Simulation summary

compound; symmetry; system; method; adsorption energy of CO in the RPA [eV]
CuGaGeS4(001); No. 82; sites: 1; RPA, on RPBE's structures; -0.51